Crystal	Symmetry	Theory	Computed band-gap energy [eV]	experimental value
V2Bi4O11	Cm	HSE	3.69	-
half-Heusler BiPdCe	-	HSE	0.52	-
SnNbP2O8	C2/m	HSE	2.21	-
SrMgCrP2O8	P-1	HSE	4.26	-
InZn5Sc6	Immm	r²SCAN	0.00	-
OsBiY2O8	Cmmm	HSE	0.00	-
PuAg3Cl6	R-3	HSE	3.36	-
Tl2PbVCl6	P-1	HSE	3.15	-
Au8Ag4Ba	I4/mmm	r²SCAN	0.00	-
C2H10Co2F4N2O6P2	C2/c	HSE	4.90	-
Pu3CaK4O12	Im-3m	HSE	2.10	-
Ca5C4S	Cm	HSE	0.00	-
VMn2Na2Se6	C2/m	HSE	0.00	-
CuNaF4	Cmc21	HSE	3.62	-
C12H21NO	P-1	HSE	6.83	-
tricalcium dinitride	P-3m1	HSE	2.82	Ca3N2 (α, anti-bixbyite, Ia-3): band gap = 1.55 eV